Simulation summary

[GGA-PBE] PdAg2Cu3Sn2 (space group Pm, monoclinic), -2.4% uniaxial strain along [100] (remark: doubtful): energy relative to the unstrained cell = 2.045 meV/atom